Simulation summary

According to PBE, Mg3CdZn2O6 (space group P3m1) (-0.5% uniaxial strain along [11-20]) has a mean atomic volume of 13.0 Å³/atom.